Calculated properties

Compound; System; Functional; Shortest interfacial H–Ru bond, adsorbate H to surface Ru [angstrom]
atomic H adsorbed on Ru(0001) precovered with 1.3 cymene per nm²; 1.59 nm² cell, cymene: p-cymene; rev-vdW-DF2; 1.89